At the DFT (PBEsol) level, Cu diffusion along the Σ11 (113)[1-10] symmetric tilt grain boundary in fcc Rh (remark: the same calculation in r2SCAN missed its lab check) shows an activation energy for migration of the Cu–vacancy pair on Rh sites along [1-10] of 0.96 eV, an activation energy for migration of the Cu–vacancy pair on Rh sites along [33-2] of 1.65 eV, a migration energy of the Cu interstitial or interstitialcy along [1-10] of 1.92 eV and a migration energy of the Cu interstitial or interstitialcy along [33-2] of 1.92 eV.